HSE06 hybrid DFT predicts that the (11-20) surface of AuSnBi (P3m1) (6.3 Å film) has an E<sub>vac</sub> − E<sub>F</sub> of 4.4 eV.

r²SCAN+D3(BJ)-ATM predicts that Mo-site Ta (TaMo) (site 3 of 3) in a sheet of ordered W<sub>0.4</sub>Mo<sub>0.6</sub>Se<sub>2</sub> (11.1% Ta doping) has a calculated largest E<sub>g</sub> near the Fermi energy of 1.456 eV and a calculated HOMO-LUMO gap of 0.000 eV.

PET-OMat-S (machine-learned potential) gives the (001) surface of BaNiGa2 (Cmcm) (3.5 Å film) a surface energy σ of 0.8 J/m2.

r²SCAN+rVV10 predicts that the (010) facet of monoclinic intermetallic Pt<sub>2</sub>NiCuAl<sub>6</sub> (Cm) (8.3 Å thick film) has a calculated band-gap energy of 0.0 eV.